Calculated properties

According to r2SCAN+rVV10, Rb3UPu2Se6 in C2/m has a calculated band-gap energy (incl. SOC) of 0.12 eV.
At the r2SCAN with spin–orbit coupling level, HfCoSn in P-62m, hexagonal shows a MAE per unit volume of -0.044 MJ/m³ and a magnetocrystalline energy of -0.021 meV per magnetic atom.
At the HSE06 level, a Mg–Mg defect pair (Mg_Al–Mg_Al) in rhombohedral lanthanum aluminum oxide in R-3c, rhombohedral (remark: a level of Mg_Al–Mg_Al may be missing) shows a binding energy ((Mg_Al-Mg_Al) (q = -2) from Mg_Al (q = -1) + Mg_Al (q = -1), positive if bound) of -0.27 eV.
At the r²SCAN level, VMoCoPt in Pmmm, orthorhombic shows an asymmetry parameter of the electric field gradient at Co of 0.58 and a highest pure quadrupole resonance frequency of cobalt of 1.79 MHz.
According to r²SCAN, TiNi5Al4 in P4/mmm, tetragonal has an antiferromagnetic transition temperature of 112 K.
At the r2SCAN with spin–orbit coupling level, Ti6Mn5Ru in Immm, orthorhombic shows a MAE per unit volume of 0.028 MJ/m³ and a magnetocrystalline energy of 0.0058 meV per magnetic atom.
According to r2SCAN+rVV10, P4/mmm FeNi(101) deposited on P6/mmm CoSn(0001) has a separation work of 4.20 J/m² and a contact potential Vc of -0.03 eV.
At the HSE06 level, K3ThF8 in Pm-3m, cubic shows a max abs(m) in F atomic spheres of 0.13 Bohr magnetons.
At the r2SCAN+U+rVV10 level, Co(O2)F2 in P2/c, monoclinic shows a net magnetization of 0.60 Bohr magnetons per atom.
According to r²SCAN, the 197Au Mössbauer spectrum of NiCuAu in Cmcm has a QS(Au) of 0.54 mm/s, a Vzz at the Au nucleus of 5.03 ×10²¹ V/m² and an asymmetry parameter of the electric field gradient at Au of 0.36.
According to r2SCAN+U, LiEu3SiO4Cl3 in Pmna, orthorhombic has a Curie temperature of 3.4 K, a magnetic transition temperature from mean-field theory (MFT) of 5.0 K, a Weiss temperature θW of 4.9 K, an energy width of the spin-wave spectrum of 0.68 meV, a spin-wave stiffness of 0.95 meV Å² and an A_exch of 0.04 pJ/m.
According to r²SCAN, La2Mg4NiAu in Amm2, orthorhombic has a Vzz at the Au nucleus of 33.4 ×10²¹ V/m² and an asymmetry parameter of the electric field gradient at Au of 0.20.
According to r2SCAN and HSE06, spinel Lu2FeS4 has an ionic contribution to the dielectric constant of 8.17 and a wavenumber of the highest-lying longitudinal polar phonon of 349 cm⁻¹.
According to r2SCAN+rVV10 with HSE06 band edges, Fd-3m Bi2Sn2O7(110) on F-43m BeSe(110) has a valence-band edge of Bi2Sn2O7 above that of BeSe of -1.87 eV and a conduction-band edge of Bi2Sn2O7 above that of BeSe of -1.83 eV.
At the r²SCAN level, alpha-SrCN2 in Pnma (at 300 K) shows a median speed of heat-carrying phonons along the lowest-κ direction of 1.5 km/s and a median phonon scattering time for heat-carrying modes in the direction of poorest heat conduction of 13 ps.
According to r2SCAN+rVV10, Ag2In2Te3S in C2, monoclinic has an rms displacement of Ag along the a axis at 298 K of 0.190 angstrom, an rms displacement of Ag along the b axis at 298 K of 0.184 angstrom, a r.m.s. amplitude of thermal vibration of Ag along the c-axis at T = 298 K of 0.200 angstrom, an rms displacement of In along the a axis at 298 K of 0.130 angstrom, an rms displacement of In along the b axis at 298 K of 0.138 angstrom and a r.m.s. amplitude of thermal vibration of In along the c-axis at T = 298 K of 0.139 angstrom.
At the r2SCAN with HSE06 band edges level, O vacancy in AgIn(SO4)2 in C2/m (site 4i at 0.27 0 0.11, in the growth that favours it most) (remark: further charges may be stable) shows a defect formation energy E^f for a mid-gap Fermi level of 1.03 eV.
According to r2SCAN+rVV10, a neutral Ga vacancy (V_Ga) in luzonite-type In3GaAs4 in P-43m, cubic (Ga-rich) (remark: ends as As on Ga's site beside a vacancy of As) has a defect formation enthalpy ΔHf of 3.05 eV.
According to r2SCAN with spin–orbit coupling, Ti3CrB4 in Pmmm, orthorhombic has a MAE per unit volume of 0.0099 MJ/m³ and a magnetocrystalline energy of 0.0050 meV per magnetic atom.
According to r2SCAN with HSE06 band edges, interstitial Nb in Nb2O2(SO4)3 in Pna21 (remark: further charges may be stable) has a (2+/0) thermodynamic transition level above the valence band edge of 3.94 eV and a (2+/0) thermodynamic transition level below the conduction band edge of 0.81 eV.
At the r²SCAN level, RbCoUS3 in Cmcm, orthorhombic shows a Vzz at the Rb nucleus of 2.83 ×10²¹ V/m², an asymmetry parameter of the electric field gradient at Rb of 0.82, an unsigned quadrupole coupling constant (QCC) of Rb of 9.12 MHz, a highest pure quadrupole resonance frequency of rubidium of 5.05 MHz, a Vzz at the Co nucleus of 4.49 ×10²¹ V/m² and an asymmetry parameter of the electric field gradient at Co of 0.06.
According to r2SCAN with HSE06 band edges, Ti on Mg's site in Mg4TiN4 in P-1 (site 2i at 0.25 0.74 0.5, in the growth that favours it most) (remark: further charges may be stable) has a defect formation energy E^f for a mid-gap Fermi level of -0.45 eV.
According to HSE06 with spin–orbit coupling, hole transport in iron diselenide in Pa-3, cubic has a (PF/τ)_max (300 K) of 15 ×10¹⁰ W/(m K² s) and a (PF/τ)_max (600 K) of 31 ×10¹⁰ W/(m K² s).
At the r2SCAN with HSE06 band edges level, a N antisite on the O site (N_O) in Ba3P6O6N8 in P-3, trigonal (in equilibrium with the host's decomposition products) shows a defect formation energy E^f for a mid-gap Fermi level of 0.81 eV.
According to r²SCAN, ScMg2Pt in Cmcm, orthorhombic has an electron count per formula unit in the interstitial region of 0.15.
According to r2SCAN+U+rVV10, manganese(IV) sulfate in P-1, triclinic has a per-atom electron population of the occupied Mn(3d) states of 4.8, an occupied Mn 3d band centre relative to the VBM of -4.28 eV, a per-atom electron population of the occupied S(3p) states of 1.2, an occupied S 3p band centre relative to the VBM of -6.17 eV, a per-atom electron population of the occupied O(2p) states of 4.8 and an occupied O 2p band centre relative to the VBM of -3.05 eV.
At the HSE06 with spin–orbit coupling level, Ti2FeNiSb2 in R3m shows an undoped Seebeck coefficient at 900 K in the density-of-states scattering model of 473 uV/K.
At the HSE06 with spin–orbit coupling level, n-type conduction in Ca4SnSe5 in C2/m, monoclinic shows a maximum power factor divided by relaxation time at 600 K with a Seebeck coefficient magnitude of at least 100 μV/K of 31 ×10¹⁰ W/(m K² s).
At the r²SCAN level, Y2SiO4Se in Pbcm, orthorhombic shows a polaron mass for electrons of 5.4 m_e.
At the r2SCAN+rVV10 with HSE06 band edges level, P-62m Pd2Si(10-10) on Fm-3m GeTe(100) (remark: this method failed a lab check: a barrier's change between two metals on one substrate) shows an electron injection barrier of 0.32 eV and a hole injection barrier of -0.06 eV.
According to r²SCAN, Cs2Hg(CO3)2 in C2/m, monoclinic has a Vzz at the Hg nucleus of 61.8 ×10²¹ V/m² and an asymmetry parameter of the electric field gradient at Hg of 0.18.
At the PBEsol level, post-perovskite CaRhO3 shows a spin-resolved e-ph coupling parameter λ (minority spin) of 0.67 and a transport e-ph coupling strength of minority-spin electrons of 0.67.